formula	case	method	remark	a [Å]	cell parameter b [Å]	c-axis lattice parameter [Å]
polar orthorhombic HfO2 (space group 29) with cation-site Cd at 9.38% and compensating O vacancies on 4.69% of the O sublattice	fully relaxed, single Hf29Cd3O61 SQS	HSE06	not checked against measurements	5.226	5.060	5.097